Simulation summary

compound & system & theory & remark & thermodynamic charge transition level ε(0/-1) referenced to the Si$_{0.25}$Ge$_{0.75}$ valence band maximum [eV] & thermodynamic charge transition level ε(0/-2) referenced to the Si$_{0.25}$Ge$_{0.75}$ valence band maximum [eV] \\
\hline
an O vacancy with added NH near the interface of SiO2 on relaxed Si0.25Ge0.75(001) & 0.0 Å into the amorphous SiO2 from interface 1 & TASK & one site in one model; one charge is only metastable; the passivant doesn't stay bonded at the defect; its rebonding leaves an atom further out short of a bond; the same calculation in HSE06 missed its lab check & 2.51 & 1.41 \\